Computed values

When a bilayer of α-In2Se3-type Ga2Se3 (fourfold side down) sliding from AbBcA BaAcB to AbBcA CbBaC stacking (stacking order: bottom → top, anions: uppercase) is calculated with r2SCAN+rVV10 (remark: not checked against measurements), the magnitude of the electrostatic potential step across a lone α-In2Se3-type Ga2Se3 layer on this lattice is 1.285 V, the change in the electrostatic potential step (vacuum above minus below) is -47.0 mV, the switchable 2D polarization (half the magnitude of the change in the vertical dipole per area) is 0.208 pC/m and the interlayer binding energy (in AbBcA BaAcB stacking) is 16.21 meV/Å².